## Si dangling bond backed by N_2O, with added Cl, in the interface region of Si2N2O on a Si(001) substrate, distance from interface 1 into the amorphous Si2N2O: 3.5 Å
hybrid DFT (HSE06) results
remark: one site in one model; shallow levels aren't counted; a lower structure may be missing
q for all EF within the Si band gap: 0.00 e

## an O vacancy with added H near the interface of SiO2 on Si(001), 1.1 Å into the amorphous SiO2 from interface 1
DFT (r2SCAN) results
remark: one site in one model; shallow levels aren't counted
q for all EF within the Si band gap: 1 e

## O vacancy near the interface of HfO2/SiO2 on Si(001) (model 2), 1.0 Å into a-SiO2 from interface 3, where SiO2 meets HfO2 (second interface), site with 2 bonds to Si
TASK results
remark: one site in one model; shallow levels aren't counted
q for all EF within the Si band gap: 0.00 e

## regular Si-Si bond with added S near the interface of Si4O5N2 on Si(001), 1.0 Å deep in Si, measured from interface 1
hybrid DFT (HSE06) results
remark: one site in one model; shallow levels aren't counted
q for all EF within the Si band gap: 0.00 e